DFT results

crystal, symmetry, method, volume [Å³ per atom]
NbBi6O12, "R-3, #148", r²SCAN, 15